Simulation summary

| crystal | space group | system | functional | remark | formation energy [eV] |
|---|---|---|---|---|---|
| CdZn3SnO6 | R3m | neutral Sn-on-Zn antisite (site 2 of 3), 33-atom cell, from the pure elements | vdW-DF-cx | doubtful: it includes the strain energy of another functional's geometry | -0.52 |
| tungsten molybdenum vanadium telluride WMo2VTe8 | #25 | neutral vanadium antisite on the Te site (site 2 of 4), 24-atom simulation cell, with respect to the elemental phases | DFT-r2SCAN | doubtful: it includes the strain energy of another functional's geometry | 2.99 |
| tantalum tin selenide TaSn2Se6 | - | neutral vacancy on the Se sublattice (next to 1 Sn and 2 Ta) in a sheet, 27-atom simulation cell, with respect to the elemental phases | DFT-PBEsol | - | 1.32 |
| intermetallic Mo6PtGa | #200 | neutral Mo antisite on the Ga site, 32-atom simulation cell, with respect to the elemental phases | PET-MAD-S 1.6 (machine-learned potential) | - | 1.78 |